Simulation summary

derived from HSE06, and from the Bethe-Salpeter equation (on r²SCAN's bands, from G0W0's gap), with any spin-orbit correction predicts that pyrochlore Sc₂Si₂O₇ (gap: G0W0) has a first bright exciton energy with spin-orbit correction of 6.03 eV.

derived from HSE06, and from the Bethe-Salpeter equation (on r²SCAN's bands, from G0W0's gap), with any spin-orbit correction predicts that Cs₃SbF₆ (R3) (gap: G0W0) has a first bright exciton energy with spin-orbit correction of 5.71 eV.

derived from HSE06+D3, and from the Bethe-Salpeter equation (on r²SCAN's bands, from G0W0's gap), with any spin-orbit correction predicts that Te3SeO8 (P-1) has a first bright exciton energy with spin-orbit correction of 4.05 eV.

the Bethe-Salpeter equation (on r²SCAN's bands, from G0W0's gap), with any spin-orbit correction gives K2MgNb4O8 (R-3m) (gap: G0W0) a first bright exciton energy with spin-orbit correction of 2.28 eV.

derived from HSE06+D3, and from the Bethe-Salpeter equation (on r²SCAN's bands, from G0W0's gap), with any spin-orbit correction gives BaTe₃O₈ (P4₂/m) (gap: G0W0) a first bright exciton energy with spin-orbit correction of 4.19 eV.

derived from HSE06, and from the Bethe-Salpeter equation (on r²SCAN's bands, from G0W0's gap), with any spin-orbit correction gives KIn₄(PF₆)₄Br (I4) (gap: G0W0) a first bright exciton energy with spin-orbit correction of 5.43 eV.

derived from HSE06, and from the Bethe-Salpeter equation (on r²SCAN's bands, from G0W0's gap), with any spin-orbit correction predicts that BaTe2O6 (Cmcm) (gap: G0W0) has a first bright exciton energy with spin-orbit correction of 4.02 eV.

derived from HSE06, and from the Bethe-Salpeter equation (on r²SCAN's bands, from G0W0's gap), with any spin-orbit correction gives Li3TlF6 (R3) (gap: G0W0) a first bright exciton energy with spin-orbit correction of 5.54 eV.